| formula | case | method | remark | fraction of the conduction band edge state on technetium [%] | conduction band edge spin splitting (minority minus majority) [eV] |
|---|---|---|---|---|---|
| 2H-MoSe2 (P63/mmc) with Tc on 4.17% of the Mo sites (6.7×10²⁰ cm⁻³) | bulk layered crystal, periodic array of neutral dopants, at the undoped r2SCAN+rVV10 lattice, site symmetry mm2, no spin-orbit coupling | r2SCAN on r2SCAN+rVV10 geometries | not checked against measurements; another form is close in energy, and other methods may prefer it | 8.2 | -0.058 |